Task: estimate the DD-r²SCANH result for a neutral vacancy on the oxygen sublattice (V_O) (site 1 of 3) in Bi1 N1 O4 [Aem2, No. 39] (48-atom cell).
Answer: calculated largest Eg near the Fermi energy 3.134 eV and calculated energy gap between occupied and unoccupied states 3.134 eV

Task: estimate the HISS result for a (110) film of Ir4Rh4Ni (about 11 Å thick (on the ordered crystal's own axes)).
Answer: density of states N(E) averaged over approximately EF ± 0.2 eV 0.691 states/eV per atom